Task: estimate the r2SCAN result for Ti4VSi3 [I4/mcm].
Answer: real part of the relative permittivity at 633 nm 6.0 and ε_2 at 633 nm 17

Task: estimate the r²SCAN+U result for ZnMnGeO₄ [Pnma, no. 62].
Answer: electron occupation of the 3d subshell per zinc atom 9.9, Zn 3d-band center vs. VBM (occupied states) -5.27 eV, electron occupation of the 3d subshell per manganese atom 5.2, Mn 3d-band center vs. VBM (occupied states) -2.07 eV, electron occupation of the 4s subshell per germanium atom 0.5 and Ge 4s-band center vs. VBM (occupied states) -8.11 eV

Q: What does r²SCAN+rVV10 give for CsCeGaSe₄ [P2₁/m, no. 11]?
A: The nearest-neighbour bond length d(Ga–Se) is 2.36 angstrom, the nearest-neighbour bond length d(Ce–Se) is 2.84 angstrom and the nearest-neighbour bond length d(Cs–Se) is 3.46 angstrom.

Task: estimate the r²SCAN+rVV10 shifted to the HSE06 gap result for K₃GdAs₂S₈ [C2/c, no. 15].
Answer: real part of the refractive index at 589 nm with the electric field 31° off the a axis 2.14, refractive index at 589 nm at 58° to the c axis 2.24 and b-axis refractive index at 589 nm 2.27

Q: What does r2SCAN give for TiMnIrZn [F4̄3m, no. 216]?
A: The volume is 14.3 Å3/atom.

Task: estimate the r2SCAN result for SrPd3B [I4mm].
Answer: average Bader volume of Sr 16.0 Å³, average Bader volume of Pd 19.3 Å³ and average Bader volume of B 8.9 Å³

Q: What does r2SCAN give for ScZr₂AuN [P4/mmm, no. 123]?
A: The C11 is 334 GPa, the C12 is 82.8 GPa, the C13 is 78.9 GPa, the C33 is 283 GPa, the C44 is 92.5 GPa and the C66 is 78.6 GPa.

Task: estimate the r2SCAN result for Gd₂VO₄(AsO₄) [I4̄m2, no. 119].
Answer: total magnetic moment per atom 0.00 μB/atom